Task: estimate the MACE-MPA-0 (machine-learned potential) result for Ti3TaCo4Ga4 [Pmm2].
Answer: volume 13.9 A^3/atom